Relaxed structures from a DFT study of La on Ti's site in a stack of amorphous Al2O3 between TiN(001) electrodes with 5.2 more O per nm²

They can include metastable forms and reference structures, such as a clean host or a free molecule. Learned potentials proposed many of the starting structures, and made any amorphous part.

A periodic cell (Al68LaN65O114Ti64), relaxed in r2SCAN:
312
Lattice="10.79 0 0 0 10.79 0 0.1492 -0.0123 27.499" pbc="T T T"
Ti 2.235 5.062 0.046
N 4.242 5.522 0.039
Ti 7.997 8.514 0.027
N 0.904 0.577 0.109
N 5.084 1.351 0.123
N 9.234 2.211 0.097
N 2.599 3.014 0.122
N 6.73 3.856 0.106
N 0.092 4.644 0.083
N 8.413 6.385 0.077
Ti 10.55 6.881 0.053
N 5.858 7.989 0.136
N 10.05 8.877 0.143
N 7.549 10.493 0.097
N 1.763 7.197 0.194
N 3.425 9.638 0.164
N 0.506 2.615 2.138
N 8.794 4.275 2.099
N 6.307 5.941 2.115
N 7.964 8.445 2.134
N 9.629 0.142 2.155
Ti 0.901 0.575 2.194
N 2.993 0.954 2.172
Ti 5.077 1.376 2.173
N 7.138 1.787 2.16
Ti 9.215 2.179 2.17
Ti 2.61 3.014 2.197
N 4.653 3.444 2.179
Ti 6.693 3.841 2.179
Ti 0.093 4.646 2.16
N 2.168 5.101 2.15
Ti 4.252 5.521 2.205
Ti 8.37 6.369 2.155
N 10.466 6.781 2.15
Ti 1.79 7.205 2.224
N 3.82 7.595 2.189
Ti 5.842 8.018 2.179
Ti 10.055 8.906 2.213
N 1.333 9.28 2.192
Ti 3.41 9.671 2.194
N 5.479 10.091 2.165
Ti 7.55 10.523 2.185
Ti 9.626 0.139 4.282
N 0.907 0.552 4.317
Ti 2.986 0.949 4.305
N 5.061 1.374 4.279
Ti 7.144 1.79 4.306
N 9.213 2.211 4.288
Ti 0.493 2.616 4.295
N 2.568 3.034 4.288
Ti 4.647 3.441 4.32
N 6.719 3.87 4.279
Ti 8.804 4.294 4.26
N 0.079 4.704 4.273
Ti 2.14 5.112 4.271
N 4.228 5.527 4.295
Ti 6.313 5.941 4.275
N 8.38 6.366 4.27
Ti 10.447 6.792 4.254
N 1.735 7.196 4.308
Ti 3.803 7.615 4.33
N 5.89 8.022 4.279
Ti 7.976 8.449 4.256
N 10.038 8.861 4.322
Ti 1.307 9.275 4.304
N 3.395 9.678 4.3
Ti 5.478 10.097 4.306
N 7.553 10.513 4.302
N 9.628 0.14 6.388
N 2.977 0.961 6.44
Ti 5.04 1.354 6.362
N 7.13 1.791 6.421
Ti 9.233 2.177 6.443
N 0.491 2.641 6.435
Ti 2.556 3.029 6.364
N 4.636 3.453 6.431
Ti 6.724 3.898 6.377
N 8.791 4.314 6.409
Ti 0.069 4.746 6.372
N 2.139 5.124 6.43
Ti 4.197 5.538 6.393
N 6.303 5.954 6.417
Ti 8.411 6.416 6.368
N 10.439 6.798 6.381
Ti 1.684 7.199 6.402
N 3.803 7.61 6.449
Ti 5.894 8.03 6.358
N 7.965 8.448 6.434
Ti 3.378 9.686 6.388
N 5.466 10.09 6.423
Ti 7.592 10.489 6.447
Ti 0.883 0.538 6.492
Ti 10.024 8.89 6.533
N 1.307 9.273 6.46
N 5.051 1.366 8.442
N 9.165 2.35 8.366
N 8.359 6.397 8.439
N 5.88 8.015 8.432
N 1.042 0.591 8.501
Ti 7.073 1.763 8.519
N 2.563 3.023 8.473
N 6.728 3.88 8.458
N 0.058 4.789 8.461
N 4.205 5.537 8.466
N 1.702 7.184 8.452
N 10.022 8.806 8.531
N 3.402 9.673 8.466
N 7.451 10.497 8.472
Ti 0.553 2.722 8.627
Ti 4.555 3.384 8.557
Ti 8.818 4.313 8.604
Ti 6.349 5.999 8.596
Ti 3.826 7.645 8.607
Ti 2.078 5.185 8.702
Ti 5.463 10.076 8.683
Ti 3.002 0.921 8.769
Ti 7.879 8.402 8.795
Ti 1.365 9.22 8.763
Ti 10.366 6.841 8.995
La 9.646 0.383 9.915
O 7.213 1.96 10.368
O 0.14 2.851 10.364
O 4.771 3.623 10.386
O 6.146 5.672 10.404
O 8.518 4.277 10.527
O 2.398 5.15 10.489
O 3.831 7.335 10.472
O 1.559 9.021 10.49
O 5.508 9.964 10.528
Al 6.669 3.898 10.634
Al 4.284 5.533 10.604
O 7.683 8.219 10.619
O 3.237 0.884 10.687
O 10.084 7.054 10.701
O 0.506 0.723 11.436
Al 9.847 3.642 11.537
Al 2.612 8.104 11.579
Al 6.885 9.53 11.738
O 8.648 10.046 11.707
Al 4.543 0.131 11.778
Al 9.251 8.267 11.803
Al 2.04 1.574 11.866
Al 7.239 1.78 12.138
O 2.628 3.203 12.247
O 6.318 3.283 12.345
Al 1.981 4.929 12.311
O 8.958 2.284 12.397
O 4.315 5.223 12.35
O 3.654 9.372 12.366
O 6.361 0.315 12.453
O 0.203 4.536 12.514
O 2.032 6.768 12.589
O 10.765 8.897 12.632
Al 4.458 3.321 12.677
Al 0.311 10.577 12.88
O 4.332 1.473 13.025
O 6.108 8.574 13.177
O 1.85 0.587 13.391
O 8.712 7.851 13.506
Al 4.457 8.753 13.812
Al 5.009 5.693 13.933
Al 9.424 2.292 14.132
O 10.102 0.454 14.18
Al 10.443 8.169 14.228
O 9.05 4.122 14.33
O 4.625 4.01 14.407
Al 0.097 4.564 14.403
O 2.054 4.909 14.368
O 6.701 6.086 14.379
O 3.979 7.127 14.368
O 0.292 2.755 14.534
O 10.761 6.445 14.522
Al 2.06 6.8 14.482
Al 7.196 7.955 14.474
O 1.572 8.57 14.535
Al 4.183 1.069 14.752
Al 1.402 1.485 14.828
O 3.969 10.056 14.964
O 8.156 1.524 15.09
O 2.937 2.244 15.166
Al 7.907 5.061 15.246
O 7.486 9.641 15.332
Al 8.967 10.623 15.435
Al 3.199 3.996 15.527
O 9.97 9.035 15.722
Al 2.378 9.559 15.695
O 1.506 0.238 16.038
O 5.378 1.421 15.989
Al 6.92 2.201 16.052
O 6.132 7.845 16.164
O 7.032 3.921 16.275
O 8.756 6.24 16.326
Al 10.63 6.343 16.347
O 1.623 6.728 16.267
O 10.782 4.602 16.381
O 4.268 5.347 16.615
Al 6.933 9.249 16.97
Al 5.416 6.557 17.119
O 2.407 3.672 17.213
O 2.86 8.779 17.226
O 8.996 0.055 17.285
Al 9.87 9.196 17.522
O 10.877 1.923 17.622
Al 0.679 3.592 17.6
Al 1.391 0.664 17.775
O 7.074 1.851 17.811
O 3.381 0.82 17.889
Al 5.18 1.374 17.865
Al 1.777 7.405 17.858
O 10.61 7.422 17.874
O 8.196 8.433 17.936
Al 8.266 6.658 17.98
O 5.732 10.132 18.007
Al 3.626 4.624 18.134
O 6.727 5.779 18.104
O 0.635 9.846 18.084
O 4.95 3.264 18.237
Al 6.917 3.804 18.17
Al 4.2 9.193 18.244
Al 9.062 1.636 18.31
O 8.782 3.509 18.393
O 4.768 7.513 18.483
O 2.378 5.89 18.595
O 0.405 3.925 19.389
O 9.194 6.122 19.446
O 1.542 0.68 19.627
Al 3.281 0.963 19.677
Al 9.48 4.377 19.732
O 1.472 7.845 19.69
O 5.107 1.222 19.807
O 4.35 5.213 19.836
Al 0.991 9.738 19.849
O 3.803 9.85 19.847
O 6.694 3.748 19.936
Al 10.459 7.391 19.881
O 9.271 1.218 20.08
Al 5.316 6.843 20.105
O 10.018 9.179 20.075
O 3.127 2.728 20.235
Al 4.949 3.245 20.182
Al 2.765 6.29 20.259
Al 5.715 10.248 20.271
O 6.26 8.474 20.369
Al 1.579 3.439 20.662
Al 8.893 10.313 21.044
O 3.821 7.437 21.119
O 7.158 0.132 21.189
O 1.882 5.103 21.24
O 6.591 6.167 21.275
O 8.96 3.896 21.373
O 1.734 9.747 21.472
Al 6.954 4.362 21.554
O 10.607 6.822 21.615
Al 9.712 2.075 21.688
Al 3.447 9.135 21.663
Al 7.033 7.825 21.81
O 0.622 2.66 21.913
O 5.401 3.397 21.951
O 4.954 10.073 21.957
O 8.53 8.7 22.057
O 9.987 0.281 22.274
Al 0.875 5.73 22.507
Al 6.063 0.422 22.673
Al 0.744 10.377 22.818
Al 9.797 7.797 22.893
O 7.287 4.61 23.298
O 4.73 1.373 23.44
O 9.032 2.413 23.391
O 1.709 0.916 23.535
O 1.993 6.639 23.491
O 6.4 7.744 23.477
O 0.329 8.787 23.528
O 3.108 9.394 23.51
Al 4.553 3.307 23.559
O 2.782 3.643 23.568
Al 9.008 4.29 23.613
O 10.892 4.566 23.612
Al 1.293 2.699 23.672
O 8.978 6.465 23.7
O 4.71 5.27 23.761
O 7.333 10.639 23.802
Al 6.285 5.96 23.931
Al 3.355 0.329 24.016
Al 2.019 8.23 24.328
Al 3.146 5.617 24.419
Al 8.509 1.078 24.451
Al 6.912 9.06 24.602
O 0.653 2.871 25.432
O 4.851 3.331 25.41
O 3.525 7.276 25.381
O 9.694 0.257 25.455
O 9.148 4.53 25.501
Al 0.262 4.764 25.496
Al 8.703 6.494 25.482
O 7.396 1.841 25.574
O 6.86 6.046 25.59
O 8.185 8.313 25.587
O 5.597 9.718 25.554
O 3.249 0.797 25.67
O 2.052 5.085 25.694
O 10.577 6.57 25.726
O 1.56 9.165 25.719
Ti 4.83 3.4 27.119
Ti 3.874 7.552 27.137
Ti 9.793 0.133 27.212
Ti 7.261 1.748 27.298
Ti 0.685 2.54 27.279
Ti 5.573 10.011 27.299
Ti 3.177 0.951 27.374
Ti 6.404 5.957 27.428
Ti 1.489 9.301 27.424
Ti 8.894 4.179 27.488

A periodic cell (Al68N65O114Ti65), relaxed in r2SCAN:
312
Lattice="10.79 0 0 0 10.79 0 0.1492 -0.0123 27.499" pbc="T T T"
Ti 8.791 4.173 0.02
N 0.937 0.56 0.14
N 9.271 2.196 0.128
N 6.764 3.84 0.134
N 0.136 4.623 0.108
Ti 2.273 5.045 0.079
N 4.286 5.489 0.087
N 8.448 6.367 0.115
Ti 10.583 6.866 0.09
Ti 8.028 8.498 0.064
N 7.586 10.478 0.136
N 5.114 1.334 0.151
N 2.633 2.995 0.151
N 1.798 7.176 0.238
N 5.901 7.973 0.191
N 10.082 8.858 0.184
N 3.458 9.631 0.207
N 8.834 4.256 2.136
N 9.666 0.122 2.191
Ti 0.937 0.559 2.231
N 3.032 0.936 2.218
Ti 5.111 1.363 2.212
N 7.174 1.768 2.191
Ti 9.254 2.156 2.212
N 0.545 2.597 2.187
Ti 2.652 2.995 2.23
N 4.691 3.421 2.225
Ti 6.728 3.816 2.214
Ti 0.139 4.626 2.201
N 2.209 5.078 2.189
Ti 4.289 5.489 2.243
N 6.346 5.918 2.163
Ti 8.41 6.344 2.198
N 10.504 6.754 2.192
N 3.86 7.575 2.23
Ti 5.881 7.999 2.223
N 8 8.421 2.182
N 1.372 9.259 2.227
Ti 3.443 9.658 2.24
N 5.514 10.071 2.217
Ti 7.587 10.507 2.227
Ti 1.826 7.179 2.262
Ti 10.095 8.883 2.264
Ti 9.662 0.118 4.318
N 0.945 0.528 4.334
N 5.105 1.356 4.334
Ti 7.177 1.774 4.322
N 9.249 2.187 4.32
N 2.615 3.015 4.332
N 6.76 3.844 4.331
Ti 8.836 4.27 4.311
N 0.121 4.68 4.318
Ti 2.189 5.085 4.314
N 4.271 5.501 4.347
Ti 6.354 5.913 4.325
N 8.419 6.34 4.315
Ti 10.483 6.754 4.304
N 5.925 7.996 4.33
Ti 8 8.41 4.314
Ti 1.359 9.249 4.343
N 3.435 9.656 4.341
N 7.588 10.492 4.332
Ti 3.028 0.937 4.367
Ti 0.54 2.603 4.357
Ti 4.694 3.421 4.362
N 1.775 7.17 4.353
Ti 3.854 7.586 4.382
N 10.076 8.835 4.358
Ti 5.508 10.08 4.36
N 9.656 0.114 6.444
Ti 5.138 1.347 6.446
Ti 9.239 2.158 6.444
Ti 2.624 3.032 6.432
Ti 0.121 4.712 6.419
Ti 8.446 6.373 6.415
Ti 5.934 8.009 6.42
Ti 3.406 9.646 6.429
Ti 0.897 0.509 6.452
N 3.016 0.94 6.488
N 7.186 1.766 6.499
N 0.539 2.617 6.479
N 4.688 3.429 6.508
Ti 6.758 3.845 6.466
N 8.841 4.278 6.466
N 2.182 5.096 6.485
Ti 4.247 5.512 6.467
N 6.348 5.934 6.473
N 10.476 6.768 6.457
Ti 1.727 7.167 6.461
N 3.844 7.586 6.505
N 7.999 8.415 6.493
Ti 10.066 8.854 6.485
N 1.343 9.245 6.492
N 5.496 10.065 6.492
Ti 7.62 10.487 6.451
N 9.305 2.243 8.433
N 7.512 10.396 8.434
N 0.96 0.553 8.489
N 5.079 1.335 8.481
N 2.619 3.008 8.51
N 6.786 3.887 8.479
N 4.263 5.526 8.514
N 8.402 6.371 8.502
N 1.733 7.15 8.494
N 5.93 8.014 8.534
N 3.427 9.655 8.523
Ti 3.01 0.913 8.617
Ti 0.559 2.607 8.607
Ti 8.851 4.294 8.628
N 0.1 4.717 8.561
Ti 3.86 7.622 8.636
N 10.033 8.867 8.579
Ti 4.653 3.35 8.698
Ti 6.401 5.985 8.655
Ti 5.47 10.064 8.689
Ti 7.289 1.657 8.85
Ti 2.126 5.136 8.776
Ti 7.953 8.458 8.761
Ti 1.356 9.219 8.824
Ti 10.397 6.787 8.982
Ti 9.705 0.15 9.205
O 8.344 0.874 10.259
O 6.599 2.239 10.448
O 4.734 3.771 10.53
O 6.232 5.731 10.51
O 3.885 7.338 10.54
O 1.553 8.937 10.525
O 3.015 0.957 10.591
O 0.537 2.671 10.58
O 8.607 4.164 10.554
O 2.447 5.172 10.557
O 10.075 6.862 10.711
O 5.467 10.155 10.696
O 10.484 0 10.753
Al 4.355 5.587 10.784
O 7.892 8.592 10.817
Al 6.704 3.996 10.874
Al 1.899 1.98 11.532
Al 10.02 3.559 11.476
Al 4.119 0.069 11.649
Al 2.582 8.019 11.57
Al 7.569 1.628 11.829
Al 9.195 7.909 11.841
Al 6.735 9.541 11.838
O 2.787 3.253 12.313
O 9.156 2.303 12.396
Al 2.045 4.939 12.367
O 3.484 9.342 12.377
O 6.477 3.295 12.536
O 0.26 4.52 12.506
Al 10.635 10.682 12.472
O 7.401 0.118 12.621
O 4.368 5.276 12.55
O 1.974 6.755 12.604
O 10.44 8.954 12.58
Al 4.624 3.321 12.684
O 1.335 0.836 12.764
O 4.556 1.249 12.923
O 5.972 8.619 13.219
O 8.574 7.754 13.531
Al 4.321 8.727 13.813
O 10.104 0.441 14.121
Al 9.335 2.436 14.147
Al 10.389 8.247 14.22
O 9.005 4.226 14.313
O 1.99 4.899 14.345
Al 4.833 5.623 14.321
Al 10.836 4.598 14.379
O 3.831 7.16 14.437
Al 1.105 1.268 14.519
O 4.512 3.829 14.494
O 6.559 6.122 14.512
O 10.72 6.492 14.477
Al 1.965 6.829 14.472
Al 7.079 7.992 14.523
O 1.461 8.609 14.452
O 0.227 2.774 14.589
Al 4.2 0.985 14.657
O 2.747 1.952 14.828
O 3.852 10.033 14.935
O 8.207 1.592 15.175
Al 2.913 3.642 15.258
Al 7.842 5.122 15.253
O 7.449 9.697 15.322
Al 8.926 10.671 15.401
O 9.9 9.056 15.716
Al 2.275 9.526 15.681
O 1.37 0.201 15.917
O 5.32 1.426 15.938
Al 6.861 2.235 16.011
O 1.545 6.798 16.233
O 6.098 7.969 16.197
O 7 3.949 16.264
O 8.719 6.281 16.328
Al 10.567 6.389 16.318
O 10.756 4.654 16.36
O 4.395 5.513 16.492
O 2.404 3.643 16.998
Al 6.952 9.35 16.989
Al 5.479 6.663 17.164
O 2.825 8.788 17.208
O 8.93 0.055 17.283
Al 0.663 3.594 17.527
Al 9.827 9.212 17.516
O 10.839 1.935 17.579
Al 1.35 0.673 17.676
O 3.324 0.846 17.818
Al 5.143 1.401 17.834
O 7.015 1.88 17.774
Al 1.747 7.407 17.836
Al 3.642 4.661 17.883
O 10.55 7.432 17.866
Al 8.296 6.696 18.005
O 8.168 8.466 17.961
O 0.61 9.849 18.031
O 5.702 10.179 18.011
Al 6.894 3.83 18.149
O 6.751 5.831 18.127
O 4.902 3.313 18.167
Al 4.171 9.223 18.216
Al 9.022 1.652 18.277
O 8.753 3.52 18.372
O 2.386 5.859 18.494
O 4.745 7.561 18.505
O 0.41 3.939 19.327
O 9.204 6.128 19.475
O 1.504 0.694 19.56
Al 3.237 0.998 19.619
O 1.464 7.822 19.645
Al 9.48 4.375 19.703
O 5.058 1.251 19.754
O 4.346 5.248 19.793
Al 0.974 9.762 19.796
O 3.755 9.88 19.816
O 6.643 3.773 19.908
Al 10.462 7.397 19.901
O 9.228 1.22 20.045
Al 4.878 3.346 20.143
Al 5.297 6.872 20.112
O 10.015 9.189 20.058
O 3.087 2.752 20.182
Al 2.78 6.262 20.181
Al 5.674 10.287 20.249
O 6.229 8.504 20.381
Al 1.554 3.459 20.639
Al 8.858 10.325 21.009
O 3.777 7.446 21.096
O 7.123 0.146 21.185
O 1.874 5.128 21.209
O 8.929 3.876 21.327
O 6.569 6.187 21.277
O 1.69 9.756 21.433
Al 6.927 4.372 21.536
O 10.645 6.842 21.643
Al 3.411 9.151 21.629
Al 9.661 2.099 21.659
Al 7 7.843 21.816
O 0.577 2.665 21.868
O 5.355 3.451 21.929
O 4.911 10.093 21.934
O 8.516 8.694 22.03
O 9.931 0.306 22.245
Al 0.938 5.749 22.534
Al 6.043 0.406 22.681
Al 0.693 10.423 22.754
Al 9.77 7.793 22.882
O 7.292 4.621 23.286
O 4.727 1.373 23.441
O 9.037 2.431 23.401
O 1.653 0.913 23.527
Al 4.507 3.322 23.542
O 2.761 3.536 23.472
O 6.414 7.744 23.503
O 0.265 8.847 23.508
O 3.061 9.424 23.488
Al 1.254 2.702 23.635
Al 9.013 4.305 23.644
O 0.127 4.574 23.614
O 2.009 6.702 23.559
O 8.996 6.462 23.726
O 4.691 5.289 23.798
O 7.332 10.633 23.806
Al 3.319 0.366 24
Al 6.29 5.953 23.959
Al 1.878 8.341 24.258
Al 8.513 1.081 24.458
Al 3.229 5.825 24.553
Al 6.934 9.056 24.634
O 0.675 2.876 25.44
O 4.851 3.322 25.409
O 9.699 0.258 25.473
O 9.181 4.529 25.522
Al 0.314 4.767 25.506
Al 8.73 6.484 25.513
O 3.695 7.31 25.489
O 7.42 1.831 25.608
O 6.886 6.029 25.616
O 8.207 8.302 25.621
O 5.642 9.72 25.604
O 3.243 0.773 25.677
O 2.114 5.09 25.7
O 10.609 6.564 25.756
O 1.56 9.125 25.752
Ti 4.858 3.379 27.117
Ti 9.824 0.117 27.23
Ti 3.944 7.554 27.242
Ti 7.298 1.736 27.335
Ti 0.72 2.526 27.275
Ti 5.616 10.01 27.341
Ti 3.207 0.924 27.385
Ti 6.446 5.921 27.465
Ti 1.525 9.276 27.464
